DFT results

crystal	system	functional	remark	mean energy of the minority-spin Sb p level in the conduction band (above the valence band edge) [eV]	bottom of the minority-spin Sb p level in the conduction band (above the valence band edge) [eV]	top of the minority-spin Sb p level in the conduction band (above the valence band edge) [eV]	filling of the minority-spin Sb p level in the conduction band [%]	share on Sb of the minority-spin Sb p level in the conduction band [%]
Sb_Mg-doped MgZnO2 (Pmc21) at 12.5% site fraction, 2.6×10²¹ Sb/cm³	ordered alloy, periodic neutral dopants, undoped r2SCAN lattice, site symmetry m, no SOC	LAK on r2SCAN geometries	not checked against measurements; the host is distorted throughout the cell; another form is close in energy, and other methods may prefer it	4.92	3.90	6.60	0.0	39